near-interface Zn_Al in an a-Al2O3/a-In3GaZn2O8 stack, 2.3 Å into the amorphous Al2O3 from interface 2, at a site bonded to 4 O | r2SCAN (remark: one site in one model; shallow levels aren't counted) | only stable charge state within the gap of amorphous In3GaZn2O8: -1 e